Computed values

| compound | space group | system | functional | mean atomic volume [A^3/atom] |
|---|---|---|---|---|
| Ga$_{3}$Co$_{4}$Mn | Pmmm | +1.6% (100) biaxial strain | PET-OMat-S (machine-learned potential) | 12.0 |
| AlIn$_{5}$N$_{4}$P$_{2}$ | P3m1 | - | DFT (PBEsol) | 17.5 |
| CdNaF$_{3}$ | Pm-3m | - | PET-MAD-S 1.6+D3(BJ) (machine-learned potential) | 16.2 |
| Na2Mg2AsP | P-4m2 | - | r2SCAN meta-GGA | 21.8 |